DFT results

C4Cl3CoO4Si (space group R3), at 1.5 GPa | TASK | computed smallest direct gap 4.656 eV
CdGaInO4 (space group R3m, No. 160) | r2SCANh | computed smallest direct gap 2.002 eV
ordered Sn1.5Si1.5N4 (space group C2, No. 5), +1.5% [001] uniaxial strain | HSE06 | computed smallest direct gap 2.965 eV | strain energy 1.403 meV atom⁻¹ | σ_uniaxial (tensile > 0) 2.547 GPa
In3Al2As2Sb3 (space group R3m) | r²SCAN (remark: doubtful: the gap is so narrow that the bands may be crossed or inverted) | computed smallest direct gap 0.038 eV
C10H12N2O8S2 (space group P-1, No. 2), pressurized to 2 GPa | LDA | computed smallest direct gap 3.317 eV
Fr3CuAg2Bi2 (space group C2/m), on the lattice of Fr3CuAg2Sb2 | HSE06 | computed smallest direct gap 1.719 eV
Ag2CeN2 (space group P-3m1, No. 164), +2.4% isotropic strain within the (0001) plane | HSE06 | computed smallest direct gap 1.152 eV
AgScSe2 (space group P3m1, No. 156), with the lattice vectors of AgAlSe2 | HSE06 | computed smallest direct gap 1.772 eV | hole effective mass (harmonic mean over directions) 0.300 m0